| Formula | Symmetry | Functional | Formation energy per atom [eV atom⁻¹] |
|---|---|---|---|
| trigonal As1 K1 S2 | P-3m1, No. 164 | SCAN | -0.68 |